With HSE06, we obtain for SrHgSn intermetallic (P6₃mc) (+1% uniaxial strain parallel to [0001]) a density of states within about 0.2 eV of the Fermi level of 0.090 states/eV per atom, an energy relative to the unstrained cell of 0.231 meV/atom and a uniaxial stress, positive in tension of 0.218 GPa.